| Compound | Case | Theory | Remark | log10 of the backward rate constant in s⁻¹, including ZPE correction, at 125 °C | log10 of the backward rate constant in s⁻¹, including ZPE correction, at 400 °C |
|---|---|---|---|---|---|
| Ge DB (Si3≡Ge•) near the relaxed-Si0.75Ge0.25(001)/SiO2 interface | 0.5 Å into the Si0.75Ge0.25 from interface 2, total charge 0, reaction: Ge• + NH3 → Ge-NH2 + H | LC-ωPBE + transition-state theory with a kT/h prefactor | one path at one site in one model; the bonds that change differ from those named; the released atom ends up bonded, not free; an end point may not be fully relaxed; the products have a lower arrangement; not checked against measurements | 6.8 | 9.6 |
| C adatom on the hollow site with a dangling bond and three Si back-bonds, near the SiO2 interface on polar 4H-SiC faces (model 3) | 0.5 Å into the amorphous SiO2 from interface 1, the Si face, (0001), of 4H-SiC against SiO2, total charge 0, reaction: C• + H2 → C-H + H | r2SCAN + transition-state theory with a kT/h prefactor | one path at one site in one model; the products have a lower arrangement; the same calculation in HSE06 missed its lab check | 9.0 | 10.8 |
| V_O defect in the vicinity of the interface between HfO2/SiO2 and Si0.5Ge0.5(001) coherently strained to Si | 0.3 Å into the Si0.5Ge0.5 from interface 1, the upper (001) face of Si0.5Ge0.5 against SiO2, total charge +1, reaction: Si-H-Si → Si-Si + H on a nearby anion | r2SCAN + transition-state theory with a kT/h prefactor | one path at one site in one model; the products have a lower arrangement; not checked against measurements | -1.7 | 4.5 |
| interfacial O vacancy in Al-doped HfO2/SiO2 on Si(001) | 0.2 Å into the amorphous HfO2 from interface 3, the second interface of SiO2 with HfO2, total charge +1, reaction: H in the O vacancy → the vacancy + H on a nearby anion | r2SCAN + transition-state theory with a kT/h prefactor | one path at one site in one model; an end point may not be fully relaxed; the products have a lower arrangement; not checked against measurements | 9.3 | 11.0 |
| a Si dangling bond (backed by three O) near the interface of SiO2 on Si(001) (model 3) | 3.6 Å into the amorphous SiO2 from interface 2, total charge 0, reaction: Si-H + NH3 → Si-NH2 + H2 | r2SCAN + transition-state theory with a kT/h prefactor | one path at one site in one model; the products have a lower arrangement; not checked against measurements | -8.5 | 0.5 |
| single O vacancy in the near-interface region of an amorphous SiO2/(-201)-oriented β-Ga2O3 structure | 0.9 Å into the β-Ga2O3 from interface 2, total charge +1, reaction: H in the O vacancy → the vacancy + H on a nearby anion | HSE06 + transition-state theory with a kT/h prefactor | one path at one site in one model; the products have a lower arrangement; not checked against measurements | 8.7 | 10.7 |
| •As(Ga2As) dangling bond near the Al2O3/GaAs(001) interface with As termination | 1.2 Å into the GaAs from interface 1, the upper As-terminated (001) face of GaAs against Al2O3, total charge 0, reaction: among the atoms of As• + HCl, a step that breaks Cl-H and forms As-H | r2SCAN + transition-state theory with a kT/h prefactor | one path at one site in one model; a more direct path may be much lower; not checked against measurements | -9.9 | -0.4 |
| an N dangling bond (backed by two Si) near the interface of Si3N4 on the polar faces of GaN | 3.3 Å into the amorphous Si3N4 from interface 1, the Ga face, (0001), of GaN against Si3N4, total charge 0, reaction: N• + H2 → N-H + H | RPBE + transition-state theory with a kT/h prefactor | one path at one site in one model; not checked against measurements | 7.9 | 10.2 |
| dangling orbital on arsenic back-bonded to one In and two Ga atoms close to where Al2O3 meets the In0.5Ga0.5As(110) surface | 1.0 Å into the In0.5Ga0.5As from interface 1, the upper (110) face of In0.5Ga0.5As against Al2O3, total charge 0, reaction: As• + NH3 → As-NH2 + H | r2SCAN + transition-state theory with a kT/h prefactor | one path at one site in one model; the released atom ends up bonded, not free; an end point may not be fully relaxed; more than one step, with one saddle converged; not checked against measurements | 3.7 | 7.7 |